Calculations on ZnHg4SeTe4 (P1) with Stillinger-Weber (force field) yield a polycrystalline shear wave velocity of 1.449 km/s and a Debye temperature from elastic constants of 153.7 K.

Calculations on monoclinic Ga3AlNPAs2 (Cm) with DFT-PBEsol yield a polycrystalline shear wave velocity of 3.283 km/s and a Debye temperature from elastic constants of 410.2 K.

Calculations on rhombohedral Ga6La3SiGe5 (R3) with PET-OMat-S (machine-learned potential) yield a polycrystalline shear wave velocity of 2.400 km/s and a Debye temperature from elastic constants of 278.8 K.

Calculations on Zn4SeS2Te (I-4) with SevenNet-l3i5 (machine-learned potential) yield a polycrystalline shear wave velocity of 2.210 km/s and a Debye temperature from elastic constants of 258.6 K.

Calculations on orthorhombic TlVNb4 (Amm2) with PET-OMat-S (machine-learned potential) yield a polycrystalline shear wave velocity of 2.187 km/s and a Debye temperature from elastic constants of 278.6 K.

With MACE-MPA-0 (machine-learned potential), we obtain for Mn4Ir2Co4NiPdGa4 (I-42m) a polycrystalline shear wave velocity of 2.599 km/s and a Debye temperature from elastic constants of 369.3 K.

Calculations on orthorhombic SnFeMn2 (Cmcm) with PET-OMat-S (machine-learned potential) yield a polycrystalline shear wave velocity of 2.721 km/s and a Debye temperature from elastic constants of 364.5 K.

Calculations on rhombohedral BiAg3Rb2CsSb (R3m) with PET-MAD-S 1.6 (machine-learned potential) yield a polycrystalline shear wave velocity of 1.224 km/s and a Debye temperature from elastic constants of 123.6 K.